Calculated properties

PBEsol on HSE06 geometries run on m-hafnium oxide, N substituting for O adjacent to Al substituting for Hf (N_O–Al_Hf), charge -1, spin 1/2, on the O site with 3 Hf at a mean 2.08 Å, about C1 symmetry, nucleus: O with 3 Hf at 2.04 to 2.14 Å, 2.81 Å from the atom with the most spin (remark: this charge is never the stable one) finished: ¹⁷O isotropic hyperfine coupling constant = -10.1 MHz, A_dip(¹⁷O) (A∥ = A_iso + 2A_dip) = -6.42 MHz, CQ(¹⁷O) = 0.72 MHz, spin-up minus spin-down electron count in the atom's Voronoi cell = 0.041 electrons
RPBE on rescaled r2SCAN geometries run on NbAs (space group I41md), free-standing 0.44 nm diameter [100] nanowire, 3 atoms per repeat, as NbAs2, 300 K, current along the wire (remark: not checked against measurements; very sensitive to the Fermi level) finished: ballistic conductance G with a rigid -0.2 eV shift of the Fermi level = 2.41 G₀, ballistic conductance G with a rigid -0.1 eV shift of the Fermi level = 1.89 G₀, ballistic conductance G with a rigid +0.1 eV shift of the Fermi level = 0.573 G₀, ballistic conductance G with a rigid +0.2 eV shift of the Fermi level = 0.907 G₀
B3LYP-D4/C-PCM with no outer waters run on aqueous [Zr(OH)3(H2O)3]⁺ ion, singlet state, distorted octahedral geometry finished: Zr–OH distance = 1.984 Å, length of the Zr–O(aqua) bond = 2.315 Å
HSE06 ΔSCF on r2SCAN geometries run on hexagonal boron nitride, Al substituting for B (Al_B), at the measured lattice, charge 0, atom: N with 3 B at 1.50 Å and 1 Al at 2.09 Å, 2.1 Å from the defect (remark: such values missed their lab check) finished: N 1s XPS chemical shift relative to the defect-free host = 1.36 eV
r²SCAN run on low-density amorphous structure of InGaZnO4 at 4.75 grams per cubic centimetre, O atom (bonded to 2 In and 1 Ga; 3.34 Å from the defect) at interstitial H (charge -1; as a hydroxyl; nearest metals Ga at 2.4 Å, Zn at 2.6 Å, In at 2.6 Å, Ga at 3.0 Å and Ga at 3.1 Å) (remark: such values missed their lab check; a learned potential made the glass; metals trap two of the electrons, and in HSE06 such forms are almost never as stable as charge +1; includes a lasting rearrangement of the glass) finished: ¹⁷O quadrupolar coupling constant C_Q = 5.84 MHz, quadrupole asymmetry parameter η = 0.46
B2GP-PLYP-D3(BJ)//ωB97X-D3(BJ) run on the gas-phase dissociative ionization e⁻ + CoI(CO) → CoI + CO⁺ + 2 e⁻ (remark: not checked against measurements) finished: thermodynamic energy threshold E_thr at 0 K = 15.93 eV
detailed balance with unit sticking on optB88-vdW//rev-vdW-DF2 run on CuCl adsorbed on Cu(111) (remark: the same calculation in rev-vdW-DF2 missed its lab check on binding energies) finished: base-10 logarithm of the desorption rate constant in s⁻¹ at 200 °C = -9.9, base-10 logarithm of the desorption rate constant in s⁻¹ at 300 °C = -5.4, base-10 logarithm of the desorption rate constant in s⁻¹ at 400 °C = -2.4
r2SCAN+rVV10 run on otherwise H-covered Si(001)-2×1, reaction Si2H6(g) → Si2H5* + H* (dissociative adsorption; Si2H5 goes to the Ge atom and H to the Si atom) at the two atoms of one dimer (bare Si and bare Ge), 2.36 nm² cell finished: zero-point energy correction to the activation energy from the adsorbed state = -0.02 eV, change in the transition-state energy on including ZPE, versus separated reactants = 0.01 eV, change in zero-point energy on adsorption, before reaction = 0.04 eV, zero-point energy correction to the reaction energy from the separated reactants to the product = 0.05 eV
ωB97X-D3(BJ) run on gaseous HO2, name: hydroperoxyl radical finished: oxygen–hydrogen bond length = 0.975 Å, r(O-O) = 1.313 Å, H-O-O angle = 106 degrees
r²SCAN run on N at the Σ13 (510)[001] STGB in bcc Mo, most stable solute configuration, Γ = 1/0.76 atoms/nm² finished: nearest Mo neighbor distance of the N solute = 2.04 Å, N solute charge from Bader analysis = -1.56 e, Voronoi volume VV of solute N = 9.7 Å³
PBEsol + Boltzmann transport with a constant mean free path run on Nb3Be2 (space group P4/mbm), cell and coordinates from the r²SCAN meta-GGA (remark: the same calculation in r2SCAN missed its lab check) finished: ordinary RH (B ∥ a, B → 0, 295 K) = 1.44 ×10⁻¹⁰ m³/C, initial slope dρ_H/dB of the ordinary Hall resistivity at 295 K for B ∥ c (negative if electron-like) = 2.88 ×10⁻¹⁰ m³/C, direction-averaged ordinary low-field Hall coefficient RH at 295 K (negative for electrons) = 1.92 ×10⁻¹⁰ m³/C
scalar-relativistic r2SCAN run on an isolated pair of neutral V and Sr atoms, lowest electronic state found, the interaction energy over the bare nuclei's repulsion (remark: not checked against measurements; r2SCAN's free V atom has a configuration that isn't the lowest in CCSD(T)) finished: φ(r = 1.5 Å) = 0.00174, φ(r = 1.6 Å) = 0.00119, φ(r = 1.8 Å) = 0.000525, φ(r = 2 Å) = 0.000196, φ(r = 2.2 Å) = 1.99e-05, φ(r = 2.4 Å) = -7.77e-05